Calculated properties

We ran HSE06 on tetragonal Ge1 La4 S2 Si1 in I-4m2 and found that its min. optical phonon freq. at Γ (imag. as negative) is 84.86 cm⁻¹.